Computed values

Sn2CdO2Cl2 (space group C2/m) (on the lattice of Sn2ZnO2Cl2) was studied in HISS, where its theoretical band gap equals 3.25 eV.
Within vdW-DF2, GaKS4Si (space group I-4, tetragonal) is found to have a minimum optical phonon frequency ω_min at the Γ point (imaginary modes negative) of 77.92 1/cm.
PtAuAl4 intermetallic (space group P4/mmm, tetragonal) was studied in DFT (PBEsol) (remark: doubtful: the cell and its end members may not have kept one structure), where its AuAl2–PtAl2 mixing energy (Fm-3m endmembers as reference) equals 1.548 meV/atom.
Within r2SCAN meta-GGA, InYO2 (space group P63/mmc) is found to have a theoretical band gap of 0.00 eV.
Within TPSS, zirconium nickel arsenide (ZrNi2As2) (space group I4/mmm, tetragonal) is found to have a near-Fermi-level density of states (DOS, window half-width ≈ 0.2 eV) of 0.524 states/eV per atom.
In2Al2PAs3 (space group P-4m2) was studied in PET-OMAD-S (machine-learned potential), where its arithmetic mean of the Voigt and Reuss shear moduli equals 30.44 GPa, its VRH Young's modulus equals 78.55 GPa, its second-order elastic constant C11 equals 110.3 GPa, its second-order elastic constant C12 equals 27.83 GPa, its second-order elastic constant C13 equals 49.09 GPa and its second-order elastic constant C33 equals 89.31 GPa.
Within rVV10, GaBr (space group C2/m) (remark: doubtful: differences from other cells or methods may come from unequal k-meshes, smearings or other settings; without LO-TO splitting) is found to have a highest Γ-point phonon frequency of 297 1/cm.
Within DFT-LDA, Pb2Se3TeZn2 (space group R3m, rhombohedral) is found to have an atomic volume of 29.5 A^3/atom.
Ta6Zn2GaAl3 intermetallic (space group C2, monoclinic) was studied in HSE06 hybrid DFT, where its formation energy equals -0.22 eV per atom.
Ge2Se6Sn (space group C2/m, monoclinic) was studied in rVV10, where its average distance from the Ge site to its 6 nearest neighbors equals 2.654 Å.
D022 TaNi3 (space group I4/mmm) (-1.2% biaxial strain in the (001) plane) was studied in HSE06 hybrid DFT, where its minimum optical phonon frequency ω_min at the Γ point (imaginary modes negative) equals 159.7 1/cm.
CSiTa2 (space group P6_3/mmc, hexagonal) was studied in DFT (PBEsol), where its minimum optical phonon frequency ω_min at the Γ point (imaginary modes negative) equals 84.02 1/cm, its e-ph resistivity at 300 K (I ∥ ab) equals 17.23 μΩ·cm, its ρph(300 K) along c equals 12.65 μΩ·cm, its electron-phonon coupling constant λ equals 0.350 and its electron mean free path λ (300 K) equals 9.882 nm.
LaNSc2Se2 (space group P-3m1, trigonal) was studied in r2SCAN meta-GGA, where its minimum optical phonon frequency ω_min at the Γ point (imaginary modes negative) equals 92.35 1/cm.
Within TM, ZrSnO4 (space group I-4m2) (+0.8% biaxial strain in the (001) plane) is found to have a strain-induced change in total energy of 1.064 meV/atom and an avg. in-plane stress (+ = tension) of 1.796 GPa.
silver rhodium sulfide (AgRhS2) (space group P-3m1, trigonal) was studied in DFT (PBEsol) (remark: without LO-TO splitting), where its highest Γ-point phonon frequency equals 300 1/cm.
Within HSE06 hybrid DFT, TaGa2Al intermetallic (space group I4/mmm, tetragonal) is found to have a second-order elastic constant C33 of 286.4 GPa, a second-order elastic constant C44 of 97.98 GPa, a ν (Hill average) of 0.204, a polycrystalline longitudinal sound velocity of 5.497 km/s, a transverse acoustic velocity vT in polycrystalline form of 3.351 km/s and a ΘD (elastic) of 441.4 K.
Within MACE-MPA-0 (machine-learned potential), Ag2Cu2Sn intermetallic (space group I4mm, tetragonal) is found to have a formation energy of 0.10 eV per atom.
CsGaInO4Rb (space group P2/m, monoclinic) was studied in DD-RSH-CAM, where its theoretical minimum direct band gap equals 5.106 eV.
Ba4SrAu2S2O6 (space group C2/m) was studied in r2SCAN meta-GGA, where its atomic volume equals 20.6 A^3/atom.
ordered Cs1.5K0.5S (space group P-4m2, tetragonal) was studied in r2SCAN meta-GGA, where its orientationally averaged electronic relative permittivity εr,∞ equals 3.205, its polarization-averaged long-wavelength refractive index equals 1.790 and its signed birefringence (nε − nω) equals 0.001.
B3InN4 (space group P-43m, cubic) was studied in TASK, where its electron effective mass equals 0.81 m0.
Zr3NbGa2N2 (space group P3m1) was studied in DFT (PBEsol), where its formation energy equals -1.16 eV per atom.
Pd2Cd5Au intermetallic (space group Cmmm, orthorhombic) was studied in r2SCAN meta-GGA, where its unit-cell parameter a equals 6.056 Å, its unit-cell edge length b equals 7.859 Å, its cell parameter along the c axis equals 6.103 Å, its density ρ equals 11.11 g/cm^3 and its mean nearest-neighbor separation equals 2.904 Å.
Within r2SCAN meta-GGA, TiNbMoAl (space group P4mm) (+1.8% shear strain between [001] and [110]) is found to have a minimum optical phonon frequency ω_min at the Γ point (imaginary modes negative) of 156.3 1/cm.
Within PBEsol+D4, ordered Mg0.75Hg0.25S (space group P-43m, cubic) (+3% equibiaxial strain in (110)) is found to have a strain-induced change in total energy of 11.64 meV/atom and an avg. in-plane stress (+ = tension) of 2.760 GPa.
Within MACE-MPA-0 (machine-learned potential), Cd2Hg3SSe4 (space group R3m, rhombohedral) is found to have a formation energy of -0.37 eV per atom.
Within MACE-MPA-0 (machine-learned potential), scandium yttrium oxide (ScYO2) (space group R-3m, rhombohedral) (remark: without LO-TO splitting) is found to have a highest Γ-point phonon frequency of 566 1/cm.
Within r2SCAN meta-GGA, BaCaClP (space group R3m, rhombohedral) (remark: without LO-TO splitting) is found to have a highest Γ-point phonon frequency of 254 1/cm.
AsNSr6 (space group C2/m, monoclinic) was studied in PBEsol+D3(BJ), where its near-Fermi-level density of states (DOS, window half-width ≈ 0.2 eV) equals 0.821 states/eV per atom.
Within r2SCAN+SOC, LaPdGe2Si (space group I4mm) is found to have a near-Fermi-level density of states (DOS, window half-width ≈ 0.2 eV) of 0.245 states/eV per atom.
Within DFT (PBEsol), CaGe2Te3 (space group Immm, orthorhombic) (remark: doubtful) is found to have an orientationally averaged electronic relative permittivity εr,∞ of 29.91 and a polarization-averaged long-wavelength refractive index of 5.469.
Within HSE06+D3, I4Si (space group I-42m, tetragonal) is found to have a theoretical minimum direct band gap of 3.843 eV.